Calculated properties

| formula | system | method | remark | result |
|---|---|---|---|---|
| bcc Mo Σ3 (111)[1-10] symmetric tilt grain boundary containing Zn solute | one solute atom per 0.69 nm² | RPBE | the same calculation in r2SCAN missed its lab check | ΔE_seg for the most stable segregation site, bulk Mo substitutional reference (negative = attractive) -0.46 eV |
| S at the Mo/TiN coincidence phase boundary, (110) plane of Mo against the Ti-terminated (111) plane of TiN | most stable interstitial site, one solute atom per 0.98 nm², matched at 14:13 surface cells, rotated by 0.8°, TiN strained by 0.2% and -2.7% | r2SCAN meta-GGA | not checked against measurements; an idealized interface, with no sites tried inside the TiN | solute binding energy relative to a substitutional site in bulk Mo, negative if bound -1.47 eV |
| Mg at the coincidence interface of Mo(110) with O-terminated α-quartz SiO2(0001) | most stable interstitial site, one solute atom per 1.19 nm², matched at 17:6 surface cells, rotated by 4.7°, SiO2 strained by -0.9% and -4.3% | r2SCAN meta-GGA | not checked against measurements; an idealized interface, with no sites tried inside the SiO2; the partner has distorted | solute binding energy relative to a substitutional site in bulk Mo, negative if bound -2.23 eV |
| Cu segregated to the coincidence interface between Mo(110) and Ru(0001) | substituting on the most compressed Mo site, one solute atom per 1.05 nm², matched at 15:16 surface cells, rotated by 24.7°, Ru strained by 3% and 0.9% | r2SCAN meta-GGA | not checked against measurements; an idealized interface, with no sites tried inside the Ru | solute binding energy relative to a substitutional site in bulk Mo, negative if bound -0.24 eV |